First-principles data

compound & space group & system & theory & remark & result \\
\hline
polar orthorhombic HfO2 & Pca2_1, orthorhombic & defect pair of Ta incorporated on the Hf sublattice and interstitial H (Ta(Hf)–H(i)), global-minimum configuration found for each charge state & HSE06 hybrid DFT & not checked against measurements & relaxation volume of the defect with charge -1, electron chemical potential at the VBM 2.3 Å^3; relaxation volume (charge state -1, electron reservoir at the CBM) 0.9 Å^3 \\
bare diamond(100), with symmetric dimers (2×1) & - & surface C atom (bonded to H and 3 C; 0.1 Å above the adsorbate-free surface's top heavy atom) beside reacted MeOH (split into CH3O (on C) and H (on C)), coverage 0.99 per nm² & r²SCAN ΔSCF on r²SCAN+rVV10 geometries & other products may be lower & C 1s core ionization energy (relative to the vacuum level of the surface with no adsorbate, calibrated using one experimental peak) 290.47 eV; carbon 1s core-electron binding energy shift (ΔCEBE) from the same level in the substrate -0.48 eV; C 1s XPS shift due to initial-state effects, measured from the substrate's own peak -0.65 eV; screening component of the substrate-referenced carbon 1s binding-energy shift 0.17 eV \\
HfO2 (polar orthorhombic Pca2₁) doped with Al on 12.5% of the cation sublattice and charge-balanced by vacancies on 3.12% of O sites & - & (111) layer under equibiaxial strain of -2%, one Hf28Al4O62 special quasi-random cell, domain-wall-free switching through Pbcm with oxygen displaced across the cation layers & r2SCAN meta-GGA & not checked against measurements; a more distorted form of the stress-free polar phase is lower & ferroelectric switching barrier 169.6 meV per formula unit; relative energy of the reversed state (initial state = 0, dopants not redistributed) 2.5 meV per formula unit; Psp (half the switching charge along c) 84.3 μC/cm2 \\
clean NiAl(110) surface & - & ordered monolayer of the phosphonic acid C10H6F17O3P (R-PO(OH)2 → RPO3* + H2, R = 1H,1H,2H,2H-perfluorodecyl), packing density 2.47 molecules/nm², 2 per supercell & rev-vdW-DF2 & this kind of calculation missed its lab check & film thickness from the topmost atom of the uncoated substrate to the topmost atom of the monolayer, ignoring hydrogen 12.1 Å \\
single ruthenium adatom on Cu(111) whose surface layer is a quarter Ti & - & - & transition-state theory on PBEsol with r²SCAN+rVV10's prefactor & not checked against measurements; the program warned about an electronic state; the added element's arrangement is assumed & hopping rate per path in the easiest direction at 25 °C 0.012 s⁻¹; hopping rate per path in the easiest direction at 100 °C 10 s⁻¹; hopping rate per path in the easiest direction at 250 °C 23000 s⁻¹; hopping rate per path in the easiest direction at 400 °C 1.6e+06 s⁻¹ \\
CH3Cl* → CH3* + Cl* step on Al-terminated D0₂₃-ZrAl3(110) & - & - & optB88-vdW//rev-vdW-DF2 & the same calculation in rev-vdW-DF2 missed its lab check & activation energy (Ea) relative to the adsorbed reactant state 0.35 eV; Ea,app (from the gas-phase reactant) -0.05 eV \\
In–N bond cleavage in In(NH2)2(NH3)-NHIn(NH2)2(NH3) (a cluster model of InN) by HF in aqueous solution & - & extra explicit waters: 3, etchant: 1 M, path: new group binds to the metal first & PBE0-D3(BJ)/SMD//B3LYP-D4 & this method missed its lab check; the metal has fewer neighbors than in many solids, so may react far more easily than its film; the metal may hold too few waters; ωB97M-V's barriers on metals are below measured ones; forms with a further bridge, which can be much lower, were left out & Gibbs free energy barrier at 25 °C (largest rise from the reactants or any preceding minimum) 52.7 kJ mol⁻¹; log10(k_Eyring/s⁻¹) per bond at 25 °C with 1 mol/L etchant 3.6 \\
In3AlAs4 & P-43m & Bi on Al's site, an ordered alloy & HSE06 hybrid DFT & - & zero-phonon line for hole capture in charge state 0 0.70 eV; reorganisation energy λ for hole capture by a centre of charge 0 0.12 eV; mean phonon energy of the q → q + 1 hole-capture transition with q = 0 22 meV; Huang–Rhys factor S (lower bound, hole capture, q = 0) 5.3; classical barrier ΔEb for non-radiative hole capture in the 0 charge state 0.69 eV; luminescence peak if a centre of charge 0 captures a hole radiatively 0.58 eV \\
Si2H6 adsorbed on Si-terminated C54-TiSi2(111) precovered with 3.9 (Cp) per nm² & - & supercell area of 1.82 nm² & RPBE//rev-vdW-DF2 & the same calculation in rev-vdW-DF2 missed its lab check on clean surfaces; the layer has a lower arrangement that the search missed & adsorption energy (negative values indicate binding) 0.26 eV \\
SiH4_ad on the Si termination of tetragonal MoSi2(112) already bearing F adatoms at an areal density of 9.7 nm⁻² & - & supercell area of 1.24 nm² & rev-vdW-DF2 & the surface itself rearranges; may include a further rebuilding of the surface & largest Si-H bond length inside the adsorbate 1.51 Å \\
bare MgO(100) & - & recoil ejection of Mg from the surface, kick 50° from the outward normal at a random open azimuth to the Mg atom, which has 5 Mg-O bonds to the surface and lies 0.04 Å below the highest atom, 1.41 nm² cell at 0 K, one trajectory after a recoil of 18.21 eV & r²SCAN molecular dynamics & - & ΔPE at 60.93 fs 13.18 eV; ΔPE at 80.39 fs 13.72 eV; ΔPE at 106.52 fs 14.41 eV \\
hexagonal BN & - & defect pair of a B-on-N antisite defect and Si incorporated on the B sublattice (B(N)–Si(B)), at the measured lattice, charge 0, spin 1/2, about Cs symmetry, nucleus: B with 2 N at 1.45 to 1.46 Å and 1 B at 1.61 Å, 1.61 Å from the atom with the most spin, mean of 2 alike & r²SCAN on HSE06 geometries & in a test radical the isotropic part was over 25% off the all-electron value & a_iso(¹¹B) -22.4 MHz; dipolar hyperfine coupling T of ¹¹B (A∥ = a_iso + 2T) 3.25 MHz \\